Computed values

Task: estimate the CCSD(T)//ωB97X-D3(BJ) result for gas-phase La(SH)⁺ production via e⁻ + La(SH)2 → La(SH)⁺ + SH + 2e⁻ (remark: not checked against measurements).
Answer: thermodynamic threshold (T = 0 K) 9.43 eV